DFT results

Calculations on C8H10N2 (P21/c) with r2SCAN+D3(BJ) yield a lowest optical phonon frequency at Γ (imaginary shown as negative) of 48.03 cm-1.
Calculations on monoclinic Ni3Pt5Si4 (C2, #5) with LAK (remark: doubtful: it includes the strain energy of another functional's geometry) yield a formation energy from the elements of -0.59 eV/atom.
With PBEsol, we obtain for monoclinic Ca2MoRuO6 (C2/m, #12) a density of states N(E) averaged over approximately E_F ± 0.2 eV of 0.573 states/eV per atom.
With PBEsol, we obtain for tetragonal SrIrGe3 (I4mm, #107) (+1.5% uniaxial strain along [110]) a cell volume per atom of 20.1 A^3/atom.
Calculations on LiAgCrO4 (I-4) (+2.4% uniaxial strain along [001]) with r2SCAN yield a cell volume per atom of 14.5 A^3/atom.
Calculations on Ta4CoW5 (P4/mmm) with HSE06 yield a cell volume per atom of 16.2 A^3/atom.
Calculations on tetragonal ScPt5Sb (P4/mmm, #123) (+2.4% uniaxial strain along [100]) with HSE06 yield a cell volume per atom of 17.3 A^3/atom.
Calculations on CaC2-II (C2/c) with PET-OMat-S (machine-learned potential) yield a Hill shear modulus of 16.64 GPa, a Hill Young's modulus E_H of 44.99 GPa, a ν_H of 0.352, an aggregate compressional wave velocity V_P of 5.767 km/s, a polycrystalline transverse sound velocity of 2.759 km/s and an elastic Debye temperature θ_D of 364.9 K.
Calculations on MgHgZn2TeSe3 (Cm) (-3% biaxial strain in the (001) plane) with PBEsol yield a theoretical band-gap energy of 0.74 eV.
With rVV10, we obtain for orthorhombic CO2 (Pbcn, #60) (at 8 GPa) a lowest optical phonon frequency at Γ (imaginary shown as negative) of -45.70 cm-1.
Calculations on monoclinic W2Co2NiRh (C2, #5) (-0.8% biaxial strain in the (001) plane) with PET-OMAD-S (machine-learned potential) yield a cell volume per atom of 12.4 A^3/atom.
Calculations on Na2HfF6 (Immm) with r2SCAN-L yield a hole effective mass (harmonic mean over directions) of 3.776 m_e.
Calculations on CsSrBi (P4/nmm) (at 3 GPa) with LDA yield a hole effective mass (harmonic mean over directions) of 0.684 m_e, a Hill shear modulus of 4.14 GPa, a Hill Young's modulus E_H of 11.87 GPa, a C11 of 39.96 GPa and a C12 of 22.03 GPa.
With r2SCAN, we obtain for CdZn6Se7 (R3m) (+1.5% biaxial strain in the (0001) plane) a hole effective mass (harmonic mean over directions) of 0.431 m_e, an E_strain of 3.940 meV per atom and a ⟨σ_∥⟩ (tension positive) of 1.753 GPa.
Calculations on alpha-O with r2SCAN+D3(BJ) yield a maximum local spin moment of 0.659 μ_B.
Calculations on tetragonal Nb5W4Cr (P4/mmm, #123) with r2SCAN yield a C33 of 375.8 GPa, a C44 of 38.19 GPa, a ν_H of 0.380, an aggregate compressional wave velocity V_P of 5.006 km/s, a polycrystalline transverse sound velocity of 2.204 km/s and an elastic Debye temperature θ_D of 291.3 K.